[r2SCAN meta-GGA] rhombohedral Hf5C2N3(100) slab in R-3m, 11.2 Å film: electron work function = 4.8 eV